Compound  Symmetry  Case  Method  Remark  Result
aqueous cleavage of the Sn-O bond of Sn(OH)3-OIn(OH)2(H2O) (a cluster model of an oxide of In, Ga, Zn or Sn, such as IGZO or ITO) by F⁻  -  plus 3 explicit H2O, etchant conc. 1 M, route beginning with attachment of the incoming group to the metal  ωB97M-V/SMD//B3LYP-D4  this method missed its lab check; the change with temperature is unreliable; the metal has fewer neighbors than in many solids, so may react far more easily than its film; the metal may hold too few waters; ωB97M-V's barriers on metals are below measured ones; forms with a further bridge, which can be much lower, were left out  ΔG‡ at 80 °C (maximum rise in G from the reactants or any prior minimum) 59.2 kJ mol⁻¹; base-10 logarithm of the per-bond Eyring rate in s⁻¹ at 80 °C and an etchant concentration of 1 mol L⁻¹ 4.1
amorphous HfO$_2$ film on amorphous InGaZnO$_4$  -  Hf atom (bonded to 6 O at 1.96 to 2.41 Å; 2.8 Å from the defect's centre; 4.6 Å into the amorphous HfO2 from the interface) at interstitial H (charge +1; 3.3 Å into the amorphous HfO2 from the interface) in a stack  HSE06 hybrid DFT  one small model of the interface  ground-state intrinsic atomic orbital (IAO) charge on the hafnium atom 1.55 e
bare β-Ga2O3(010)  -  etch step CF3I(g) → CF3 (on 1 O) + I (on 2 Ga), with the surface's Ga-O formed, and Ga-O and Ga-O parted (CF3I breaking its C-I bond), 1.37 nm² cell  transition-state theory on HSE06-D3(BJ)//r2SCAN+rVV10  not checked against measurements; its electronic state is in doubt; the surface is metastable, as it has a lower form  decadic logarithm of the barrier-crossing frequency per vacant site in s⁻¹ from the gas at 1 Torr and 250 °C -7.7; decadic logarithm of the barrier-crossing frequency per vacant site in s⁻¹ from the gas at 1 Torr and 600 °C -3.9; log10 of the rate constant in s⁻¹ for reaction from the adsorbed state at 25 °C -18.1; log10 of the rate constant in s⁻¹ for reaction from the adsorbed state at 250 °C -4.9; log10 of the rate constant in s⁻¹ for reaction from the adsorbed state at 600 °C 2.1
a-SiO$_2$ (4.1 OH/nm²)  -  band of the O-H stretch of weakly hydrogen-bonded OH bonded to Hf and Si (one mode per cell) at the reacting site before the step O-H* + (O)2HfCl2* → (O)3HfCl* + HCl (earlier: HfCl4 binds at O-H and loses Cl as HCl, then the grafted group loses Cl as HCl to another O-H), A$_{cell}$ = 1.5 nm²  r2SCAN+rVV10  not checked against measurements; one small patch, and a learned potential made the glass  absolute IR intensity A per cell (E-field perpendicular to the surface) 55 km/mol
product complex formed when Zr(N(CH$_3$)$_2$)4 is protonolyzed by HCl in the gas phase to Zr(N(CH$_3$)$_2$)3Cl and HN(CH$_3$)$_2$  -  singlet state  ωB97X-D3(BJ)  -  H–N distance (bond formed in the reaction) 1.02 angstrom; hydrogen-nitrogen bond order from Mayer analysis for the bond that the reaction forms 0.94
first transition state in the aqueous cleavage of the Si-C bond of SiF3-CH2Cl (a cluster model of a low-k film, as made or after a plasma) by HF  -  3 further explicit waters, etchant at 1 mol/L, associative path; at this point: Si-F forms, Si-O forms and H transfer  ωB97M-V/SMD//B3LYP-D4  -  Wiberg bond index of the Si–C bond to the leaving group 0.76; IAO net charge q(Si) of the central atom 1.91 e; q$_{IAO}$(leaving C) -0.68 e
a single O adatom on Rh(100)  -  -  r2SCAN+rVV10  not checked against measurements; the program warned about an electronic state  atomic adsorption energy with respect to the isolated atom (negative means binding) -5.151 eV
OH⁻-mediated Ge–Si bond scission in the SiGe model cluster GeH$_2$(SiH$_3$)-SiH$_3$ in water  -  1 M etchant, +2 explicit H2O, direct reaction, no adduct formed  ωB97M-V/SMD//B3LYP-D4  this method missed its lab check; ωB97M-V's barriers for Ge and SiGe are far above those from measured etch rates  gas-phase electronic contribution to the activation free energy at 25 °C -15.1 kJ mol⁻¹; continuum solvation term of the activation Gibbs energy ΔG‡ at 25 °C 87.2 kJ mol⁻¹; ΔZPVE term in ΔG‡ (25 °C) -8.7 kJ mol⁻¹; thermal enthalpy term ΔH‡_therm of the Gibbs energy of activation at 25 °C 3.3 kJ mol⁻¹; contribution of the entropy of activation to ΔG‡ at 25 °C (−TΔS‡) 37.4 kJ mol⁻¹
zinc blende AlN with Li on 12.5% of the cation sites and P on 12.5% of the cation sites  -  stress-free, one quasi-random Al36Li6P6N48 cell  DFT-LDA  not checked against measurements  energy relative to the wurtzite-type (B4) structure -88.1 meV per formula unit
reaction Ir(Me-amd)(CO)* → Ir(Me-amd)* + CO* on Si-terminated IrSi(011) (axes b < a < c) precovered with 15.3 Si per nm²  -  1.57 nm² cell, Me-amd: N,N'-dimethylacetamidinate  r2SCAN+rVV10//rev-vdW-DF2  the same calculation in rev-vdW-DF2 missed its lab check on clean surfaces' barriers; the surface itself rearranges; the layer is metastable  forward barrier E$_a$,fwd, referenced to the adsorbed reactant 1.04 eV; coverage-induced shift of the transition-state energy from its clean-surface value, both relative to the gas phase -0.93 eV
a single Al adatom at a B step (with a triangular microfacet) of Re(0001)  -  -  transition-state theory on PBEsol with r2SCAN+rVV10's prefactor  the same calculation in r2SCAN+rVV10 missed its lab check on barriers  k$_{edge}$ per path for hopping along the step foot (T = 25 °C) 5.3e+06 s⁻¹; k$_{edge}$ per path for hopping along the step foot (T = 100 °C) 7.9e+07 s⁻¹; k$_{edge}$ per path for hopping along the step foot (T = 250 °C) 1.7e+09 s⁻¹; k$_{edge}$ per path for hopping along the step foot (T = 400 °C) 9.6e+09 s⁻¹
Mg/Ta co-doped zinc-blende GaN (4.17% Mg and 2.08% Ta, as fractions of cation sites)  -  0 GPa, Ga$_{45}$Mg$_2$TaN$_{48}$ quasirandom supercell, single configuration  r2SCAN+rVV10  -  volume per cation 22.87 Å³
Zn atom dissolved interstitially in amorphous Na$_2$Si$_2$O$_5$  -  for q = 0, averaged over cells with only the lowest-energy site of each counted  PBEsol on r2SCAN geometries  not checked against measurements; a learned potential made the glass  incorporation energy with respect to bulk Zn 1.55 eV; solution energy relative to a free Zn atom -0.03 eV
HfO2  -  recoiling Hf atom, monoclinic baddeleyite structure, axes a < b < c, β = 99°, bonded to 7 O, 192-atom cell at 0 K, kicked about 3° off [-100], 46° from pointing at a bonded neighbour, on a line that passes 0.9 Å from the O atom 3.4 Å ahead  r2SCAN molecular dynamics  -  maximum excursion d$_{max}$ of the primary knock-on atom (PKA) following a recoil of 11.9 eV 1.61 angstrom; maximum excursion d$_{max}$ of the primary knock-on atom (PKA) following a recoil of 14.3 eV 2.04 angstrom; maximum excursion d$_{max}$ of the primary knock-on atom (PKA) following a recoil of 17.2 eV 2.43 angstrom; maximum excursion d$_{max}$ of the primary knock-on atom (PKA) following a recoil of 20.6 eV 2.69 angstrom; maximum excursion d$_{max}$ of the primary knock-on atom (PKA) following a recoil of 24.8 eV 2.94 angstrom; maximum excursion d$_{max}$ of the primary knock-on atom (PKA) following a recoil of 29.7 eV 3.28 angstrom
water-induced Si–F scission in Si(OH)$_3$-F under aqueous conditions  -  2 additional explicit water molecules, pure water, associative mechanism  B3LYP-D4/C-PCM  this method missed its lab check  rise in G at 25 °C evaluated between the same two points as the ωB97M-V barrier 75.1 kJ mol⁻¹
SiH2Cl2 adsorbed on Si-terminated CoSi2(111) precovered with 2.7 Me-amd per nm²  -  1.49 nm² cell, Me-amd: N,N'-dimethylacetamidinate  RPBE//rev-vdW-DF2  the same calculation in rev-vdW-DF2 missed its lab check on clean surfaces; the layer has a lower arrangement that the search missed  E$_{ads}$ (negative if bound) 0.37 eV
gaseous CoCp(CO)(py)  -  name: carbonyl(cyclopentadienyl)(pyridine)cobalt  ωB97M-V//ωB97X-D3(BJ)  not checked against measurements; a ground state's spin is unsure; spin-contaminated  vertical EA 0.12 eV; adiabatic electron affinity (AEA) 0.56 eV
a-In–Ga–Zn–O with cation ratio In:Ga:Zn = 5:1:3  -  O atom (bonded to 4 In; to 3 In without the defect; 2.97 Å from the defect) at an O vacancy holding one H (charge -1; as H on metal; the missing O was bonded to 2 In and 2 Zn; nearest metals In at 1.7 Å, In at 2.0 Å, Zn at 2.3 Å, Zn at 2.9 Å and Ga at 3.6 Å)  HSE06 on r2SCAN geometries  such values missed their lab check; a learned potential made the glass; it may ionize in a larger cell; metals trap two of the electrons, and in HSE06 such forms are almost never as stable as charge +1  ¹⁷O QCC (C_Q) 1.88 MHz
H interstitial in amorphous In-Hf-Zn-O (In:Hf:Zn = 3:1:2)  -  -  r2SCAN meta-GGA  a learned potential made the glass; not checked against measurements; in r2SCAN it would probably ionise first at some sites  site-to-site standard deviation of the lowest H hopping barrier, metal-to-metal hops, q = -1 0.30 eV; σ(E$_m$,min) over sites, metal-bound H → OH, q = -1 0.46 eV
CZr  #225  hafnium impurity atoms dissolved, rich limits from the elemental reference phases or the onset of spontaneous vacancy formation, neglecting secondary compound phases  PBEsol on r2SCAN geometries  the same calculation in r2SCAN missed its lab check; this route is in doubt  activation energy for Zr-vacancy-mediated diffusion at equilibrium under Zr-rich conditions, referenced to the most stable site 12.37 eV; Q (V_Zr mechanism, equilibrium, C-rich, from the most stable site) 11.41 eV
surface reaction Al(CH$_3$CH(CH$_2$)CH$_3$)Cl$_2$(ads) → Al(CH$_3$CH(CH$_2$)CH$_3$)Cl(ads) + Cl(ads) on RuAl(110) with Al/Ru termination  -  -  optB88-vdW//rev-vdW-DF2  the same calculation in rev-vdW-DF2 missed its lab check  forward barrier E$_a$,fwd, referenced to the adsorbed reactant 0.24 eV; transition-state energy referenced to the vapor-phase reactant -2.34 eV
a vacancy of B beside O on N's site in free-standing monolayer h-BN  -  -  rev-vdW-DF2  not checked against measurements  formation energy when neutral (from O2 gas, α-B and N2 gas) 5.32 eV
amorphous In-Ga-Zn oxide (In:Ga:Zn = 1:1:4)  -  O atom (bonded to 1 In and 3 Zn; 3.52 Å from the defect) at an O vacancy holding two H (charge +2; as one H on metal and a hydroxyl; the missing O was bonded to 2 In and 2 Zn; nearest metals In at 1.9 Å, Zn at 2.1 Å, Zn at 2.2 Å, Ga at 3.1 Å and In at 3.2 Å)  r2SCAN meta-GGA  such values missed their lab check; a learned potential made the glass  ¹⁷O QCC (C_Q) 2.50 MHz; EFG asymmetry parameter η 0.28
gaseous Sn(dmamp)2  -  name: bis(1-dimethylamino-2-methyl-2-propoxo)tin  binary-encounter-Bethe (BEB) theory on Hartree-Fock orbitals with an ωB97M-V threshold  this method missed its lab check  σ$_{max}$ (total electron-impact ionization) 42.0 Å²